DFT results

1. Ge2BiSbTe5 (space group P1), P1 order with 44% unlike pairs: PBE0 (remark: doubtful: it includes the strain energy of another functional's geometry) energy relative to the Cm order -10.22 meV/atom
2. SnGeBi₂Te₅ (space group P1, #1), P1 order with 44% unlike pairs: PBEsol energy relative to the Cm order -0.559 meV/atom
3. ordered AlP₀.₅As₀.₅ (space group R3m, #160): PBE+D3(BJ) (remark: doubtful: it includes the strain energy of another functional's geometry) energy relative to the Cm order 4.325 meV/atom
4. TaVMoO₈ (space group P1, #1), P1 order with 80% unlike pairs: r2SCAN+rVV10 (remark: doubtful: the cells may differ in a second way, such as a distortion that only some of them made, so their differences needn't come from the stated change) energy relative to the Cm order -1.287 meV/atom